HSE06 on r²SCAN geometries gives an O atom (bonded to 2 Ga and 2 Zn; 3.57 Å from the defect) at an O vacancy (charge +2; the missing O was bonded to 2 Ga and 2 Zn; nearest metals Ga at 2.1 Å, Ga at 2.3 Å, Zn at 2.4 Å, Zn at 2.7 Å and Ga at 3.6 Å) in a-GaZnO (Ga:Zn = 2:1) (remark: such values missed their lab check; a learned potential made the glass) a quadrupole coupling C_Q of ¹⁷O of -2.82 MHz.
HSE06 on r²SCAN geometries predicts that an O atom (bonded to 1 In, 2 Ga and 1 Zn; 2.88 Å from the defect) at an O vacancy with one H 4.1 Å away (charge +1; as H on metal; the missing O was bonded to 2 Ga and 1 Zn; the metals nearest to the vacant site are Zn at 2.0 Å, Ga at 2.5 Å, Ga at 3.3 Å, In at 3.6 Å and In at 3.7 Å) in amorphous InGaZnO4 of low density (4.75 g/cm³) (remark: such values missed their lab check; a learned potential made the glass; includes a lasting rearrangement of the glass) has a quadrupole coupling C_Q of ¹⁷O of 1.23 MHz.
HSE06 on r²SCAN geometries gives an O atom (bonded to 2 Ga and 1 Zn; 3.30 Å from the defect) at interstitial H (charge +1; as a hydroxyl; nearest metals Zn at 2.6 Å, Ga at 2.8 Å, In at 2.8 Å, In at 2.8 Å and Ga at 2.9 Å) in non-crystalline In–Ga–Zn oxide with [In]:[Ga]:[Zn] = 2:1:3 (remark: such values missed their lab check; a learned potential made the glass; includes a lasting rearrangement of the glass) a quadrupole coupling C_Q of ¹⁷O of 4.23 MHz.
LAK on r²SCAN geometries predicts that an O atom (bonded to 1 In and 2 Ga; 2.91 Å from the defect) at an O vacancy holding two H (charge +2; as one H on metal and a hydroxyl; the missing O was bonded to 2 In and 1 Ga; nearest metals Ga at 1.8 Å, In at 2.3 Å, In at 2.9 Å, In at 3.7 Å and Ga at 3.7 Å) in amorphous In-Ga oxide (In:Ga = 1:1) (remark: such values missed their lab check; a learned potential made the glass) has a quadrupole coupling C_Q of ¹⁷O of 5.81 MHz.
HSE06 on r²SCAN geometries gives an O atom (bonded to 2 In and 2 Zn at 1.90 to 2.17 Å) in amorphous In-Zn oxide (In:Zn = 1:2) (defect-free, quenched sample 4) (remark: such values missed their lab check; a learned potential made the glass) a quadrupole coupling C_Q of ¹⁷O of -2.17 MHz.
HSE06 on r²SCAN geometries gives an O atom (bonded to 4 In; 2.64 Å from the defect) at an O vacancy (charge 0; the missing O was bonded to 3 In and 1 Zn; nearest metals In at 2.0 Å, In at 2.1 Å, Zn at 2.5 Å, In at 2.7 Å and Zn at 2.9 Å) in non-crystalline In–Ga–Zn oxide with [In]:[Ga]:[Zn] = 3:1:1 (remark: such values missed their lab check; a learned potential made the glass; it may ionize in a larger cell; the sign means little, as η is near 1) a quadrupole coupling C_Q of ¹⁷O of 3.06 MHz.
LAK on r²SCAN geometries predicts that an O atom (bonded to 1 In and 3 Zn; 3.35 Å from the defect) at interstitial H (charge +1; as a hydroxyl; nearest metals In at 2.5 Å, In at 2.6 Å, Zn at 2.6 Å, In at 2.7 Å and Zn at 2.7 Å) in amorphous In-Ga-Zn oxide (In:Ga:Zn = 5:1:3) (remark: such values missed their lab check; a learned potential made the glass) has a quadrupole coupling C_Q of ¹⁷O of 2.67 MHz.
LAK on r²SCAN geometries predicts that an O atom (bonded to 1 Ga and 2 Zn; 3.72 Å from the defect) at interstitial H (charge -1; as H on metal; nearest metals Ga at 1.6 Å, Zn at 2.9 Å, Zn at 3.1 Å, Ga at 3.2 Å and Zn at 3.4 Å) in amorphous Ga-Zn oxide (Ga:Zn = 1:2) (remark: such values missed their lab check; a learned potential made the glass; usually not the lowest form at this charge; the sign means little, as η is near 1) has a quadrupole coupling C_Q of ¹⁷O of 4.80 MHz.
LAK on r²SCAN geometries gives an O atom (bonded to 3 Ga; 3.06 Å from the defect) at an O vacancy (charge +2; the missing O was bonded to 2 Ga and 1 Zn; nearest metals Zn at 2.1 Å, Ga at 2.4 Å, Ga at 2.6 Å, Ga at 2.9 Å and Ga at 3.2 Å) in a-GaZnO (Ga:Zn = 5:1) (remark: such values missed their lab check; a learned potential made the glass) a quadrupole coupling C_Q of ¹⁷O of 4.74 MHz.
DFT-r2SCAN gives an O atom (bonded to 4 In; 2.99 Å from the defect) at an O vacancy (charge +2; the missing O was bonded to 2 In and 1 Ga; nearest metals Ga at 2.1 Å, In at 2.4 Å, In at 2.4 Å, In at 3.5 Å and Ga at 3.7 Å) in non-crystalline In–Ga–Zn oxide with [In]:[Ga]:[Zn] = 3:2:1 (remark: such values missed their lab check; a learned potential made the glass) a quadrupole coupling C_Q of ¹⁷O of -1.53 MHz and a field-gradient asymmetry η of 0.79.
LAK on r²SCAN geometries predicts that an O atom (bonded to 2 In and 1 Ga; 2.64 Å from the defect) at interstitial H (charge -1; as a hydroxyl; nearest metals Zn at 2.6 Å, In at 2.7 Å, In at 3.0 Å, In at 3.1 Å and In at 3.1 Å) in non-crystalline In–Ga–Zn oxide with [In]:[Ga]:[Zn] = 2:1:1 (remark: such values missed their lab check; a learned potential made the glass; metals trap two of the electrons, and in HSE06 such forms are almost never as stable as charge +1; includes a lasting rearrangement of the glass) has a quadrupole coupling C_Q of ¹⁷O of 3.46 MHz.
HSE06 on r²SCAN geometries predicts that an O atom (neighbours Ga at 1.89 Å (which has 4 O), Ga at 1.93 Å (4 O), Ga at 1.95 Å (4 O); 2.32 Å from the defect) at an O vacancy with one H 2.5 Å away (charge +1; as H on metal; the missing O was bonded to 3 Ga; the metals nearest to the vacant site are Ga at 1.8 Å, Ga at 2.2 Å, Ga at 2.3 Å, Zn at 2.8 Å and Ga at 3.1 Å) in non-crystalline In–Ga–Zn oxide with [In]:[Ga]:[Zn] = 1:4:1 (remark: such values missed their lab check; a learned potential made the glass) has a quadrupole coupling C_Q of ¹⁷O of 6.86 MHz and a field-gradient asymmetry η of 0.17.
HSE06 on r²SCAN geometries gives an O atom (bonded to 2 In and 2 Zn; 2.84 Å from the defect) at an O vacancy (charge 0; the missing O was bonded to 3 In and 1 Zn; nearest metals In at 2.0 Å, Zn at 2.4 Å, In at 2.5 Å, In at 2.5 Å and In at 3.0 Å) in non-crystalline In–Ga–Zn oxide with [In]:[Ga]:[Zn] = 1:3:6 (remark: such values missed their lab check; a learned potential made the glass; it may ionize in a larger cell) a quadrupole coupling C_Q of ¹⁷O of 3.91 MHz.
DFT-r2SCAN gives an O atom (bonded to 1 In and 2 Ga; 3.66 Å from the defect) at interstitial H (charge +1; as a hydroxyl; nearest metals Ga at 2.5 Å, Ga at 2.5 Å, Ga at 3.3 Å, Zn at 3.4 Å and Ga at 3.5 Å) in amorphous In-Ga-Zn oxide (In:Ga:Zn = 1:3:2) (remark: such values missed their lab check; a learned potential made the glass) a quadrupole coupling C_Q of ¹⁷O of 5.33 MHz and a field-gradient asymmetry η of 0.43.
DFT-r2SCAN gives an O atom (bonded to 1 In and 2 Ga; 3.31 Å from the defect) at interstitial H (charge +1; as a hydroxyl; nearest metals Ga at 2.5 Å, In at 2.6 Å, Zn at 2.7 Å, In at 2.8 Å and Ga at 2.8 Å) in amorphous In-Ga-Zn oxide (In:Ga:Zn = 2:3:1) (remark: such values missed their lab check; a learned potential made the glass; the sign means little, as η is near 1) a quadrupole coupling C_Q of ¹⁷O of -5.36 MHz and a field-gradient asymmetry η of 0.91.
LAK on r²SCAN geometries predicts that an O atom (bonded to 1 Ga and 2 Zn; 3.53 Å from the defect) at an O vacancy (charge +2; the missing O was bonded to 1 In, 1 Ga and 1 Zn; nearest metals Ga at 1.9 Å, Zn at 2.1 Å, In at 3.0 Å, In at 3.1 Å and In at 3.4 Å) in non-crystalline In–Ga–Zn oxide with [In]:[Ga]:[Zn] = 1:2:1 (remark: such values missed their lab check; a learned potential made the glass; the structure isn't a minimum in HSE06; includes a lasting rearrangement of the glass) has a quadrupole coupling C_Q of ¹⁷O of 5.00 MHz.
LAK on r²SCAN geometries gives an O atom (bonded to 3 In; 2.75 Å from the defect) at an O vacancy holding one H (charge -1; as H on metal; the missing O was bonded to 3 In; nearest metals In at 1.7 Å, In at 2.3 Å, In at 2.5 Å, In at 3.0 Å and In at 3.0 Å) in a-InZnO (In:Zn = 2:1) (remark: such values missed their lab check; a learned potential made the glass; the structure isn't a minimum in HSE06; it may ionize in a larger cell; metals trap two of the electrons, and in HSE06 such forms are almost never as stable as charge +1) a quadrupole coupling C_Q of ¹⁷O of 4.92 MHz.
DFT-r2SCAN gives an O atom (bonded to 1 In and 2 Zn; 2.95 Å from the defect) at interstitial H (charge -1; as H on metal; nearest metals Zn at 1.6 Å, In at 2.0 Å, Zn at 2.4 Å, Zn at 2.7 Å and Zn at 3.1 Å) in a-InZnO (In:Zn = 1:1) (remark: such values missed their lab check; a learned potential made the glass; usually not the lowest form at this charge; includes a lasting rearrangement of the glass) a quadrupole coupling C_Q of ¹⁷O of -4.27 MHz and a field-gradient asymmetry η of 0.75.
DFT-r2SCAN predicts that an O atom (of a hydroxyl; neighbours In at 2.09 Å (which has 5 O), In at 2.16 Å (6 O); H at 0.978 Å; 0.98 Å from the defect) at an O vacancy holding two H (charge +2; as one H on metal and a hydroxyl; the missing O was bonded to 2 In and 1 Zn; nearest metals Zn at 1.8 Å, In at 2.2 Å, In at 2.5 Å, In at 3.4 Å and In at 3.4 Å) in a-InZnO (In:Zn = 5:1) (remark: such values missed their lab check; a learned potential made the glass) has a quadrupole coupling C_Q of ¹⁷O of -5.68 MHz and a field-gradient asymmetry η of 0.82.
DFT-r2SCAN gives an O atom (neighbours Zn at 1.92 Å (which has 3 O), Zn at 1.98 Å (4 O), In at 2.15 Å (6 O); 2.23 Å from the defect) at an O vacancy with one H 3.9 Å away (charge -1; as H on metal; the missing O was bonded to 1 In and 3 Zn; the metals nearest to the vacant site are Zn at 1.5 Å, Zn at 1.7 Å, Zn at 1.8 Å, Zn at 2.6 Å and Zn at 2.9 Å) in a-InZnO (In:Zn = 1:3) (remark: such values missed their lab check; a learned potential made the glass; metals trap two of the electrons, and in HSE06 such forms are almost never as stable as charge +1) a quadrupole coupling C_Q of ¹⁷O of 4.61 MHz and a field-gradient asymmetry η of 0.73.
HSE06 on r²SCAN geometries gives an O atom (of a hydroxyl; neighbours In at 2.23 Å (which has 6 O), In at 2.30 Å (6 O), In at 2.48 Å (6 O); H at 0.974 Å; 0.97 Å from the defect) at interstitial H (charge +1; as a hydroxyl; nearest metals In at 2.6 Å, Zn at 2.7 Å, In at 2.8 Å, In at 2.8 Å and Ga at 2.9 Å) in non-crystalline In–Ga–Zn oxide with [In]:[Ga]:[Zn] = 5:1:6 (remark: such values missed their lab check; a learned potential made the glass) a quadrupole coupling C_Q of ¹⁷O of -5.70 MHz and a field-gradient asymmetry η of 0.43.
LAK on r²SCAN geometries predicts that an O atom (bonded to 1 In and 2 Ga; 2.32 Å from the defect) at interstitial H (charge -1; as H on metal; nearest metals Ga at 1.6 Å, Ga at 1.8 Å, Ga at 2.9 Å, Ga at 3.1 Å and In at 3.2 Å) in a-InGaO (In:Ga = 1:2) (remark: such values missed their lab check; a learned potential made the glass; usually not the lowest form at this charge; includes a lasting rearrangement of the glass) has a quadrupole coupling C_Q of ¹⁷O of 5.45 MHz.
LAK on r²SCAN geometries gives an O atom (bonded to 3 Ga; 2.71 Å from the defect) at interstitial H (charge -1; as a hydroxyl; nearest metals Ga at 2.3 Å, Ga at 2.5 Å, Ga at 2.6 Å, Ga at 2.7 Å and Ga at 2.9 Å) in amorphous In-Ga oxide (In:Ga = 1:5) (remark: such values missed their lab check; a learned potential made the glass; metals trap two of the electrons, and in HSE06 such forms are almost never as stable as charge +1; includes a lasting rearrangement of the glass) a quadrupole coupling C_Q of ¹⁷O of 6.10 MHz.
HSE06 on r²SCAN geometries gives an O atom (bonded to 2 In and 2 Ga; 3.95 Å from the defect) at interstitial H (charge +1; as a hydroxyl; nearest metals In at 2.4 Å, In at 2.4 Å, In at 2.7 Å, Ga at 2.7 Å and Ga at 2.9 Å) in a-InGaO (In:Ga = 2:1) (remark: such values missed their lab check; a learned potential made the glass) a quadrupole coupling C_Q of ¹⁷O of 3.12 MHz.